Calculated properties

We ran MACE-MPA-0 (machine-learned potential) on Hf₂TaC₃ [I4/mmm] and found that its B_0 is 319 GPa.
When Ge is calculated with WC+SOC, the DOS near E_F (about ±0.4 eV) is 0.045 states/eV per atom.
We ran DFT-PBEsol on a (112̄0) slab of In₃NPAs [P3m1] (4.0 Å film) and found that its calculated E_g^dir is 1.576 eV.
We ran DFT-HSE06 on substitutional Sb on the Zr site (Sb_{Zr}) in ordered Hf₀.₅Zr₀.₅S₂ [P3̄m1] (1 in 4) and found that its calculated energy gap between occupied and unoccupied states is 0.000 eV.
When a (112̄0) slab of 9R Li [R3̄m] (6.1 Å film) is calculated with vdW-DF-cx, the workfunction is 2.30 eV. In the lab, Li (phase not stated) shows a work function of 2.9 eV (relatively uncertain value, field emission).
When In₃GaSe₃S [P3m1] is calculated with DFT (LDA), the calculated width of the largest electronic gap close to E_F is 0.234 eV and the calculated energy gap between occupied and unoccupied states is 0.234 eV.
When a (001) surface slab of WSi₂ (about 12 Å thick, with As for the outermost Si) is calculated with DFT-PBE, the workfunction is 4.94 eV.
When Au₃In₃Sb₂ [Pmm2] is calculated with DFT-r2SCAN, the DOS near E_F (about ±0.4 eV) is 0.378 states/eV per atom.
When Pt₂NiTe₃ [C2/m] is calculated with MACE-MPA-0 (machine-learned potential), the min. optical phonon freq. at Γ (imag. as negative) is 33.98 cm⁻¹.
We ran DFT (LDA) on substitutional Br on the Se site (Br_{Se}) (next to 3 Ga) in In₃GaTe₂Se₂ [P3m1] (1 in 8) (remark: doubtful: it includes the strain energy of another functional's geometry) and found that its energy of substitution is 0.15 eV.
We ran DFT-PBEsol on a (110) film of InSb (about 12 Å thick, with P for the outermost Sb) and found that its IP is 4.77 eV.
When a neutral Ru vacancy (V_{Ru}) in TaRu₃ [Pm3̄m] (32-atom cell) is calculated with DFT-PBEsol, the average outward relaxation of the first-neighbor shell around the defect is -0.018 Å and the maximum change in position of a host atom is 0.034 Å.